Compound & Space group & Method & Result \\
\hline
UO$_2$(OH) & I4/m, tetragonal & r2SCAN+U & net magnetic moment 0.00 μB/atom \\
NbIBr$_3$ & P$\bar{1}$, triclinic & HSE06 & computed least direct gap 1.29 eV \\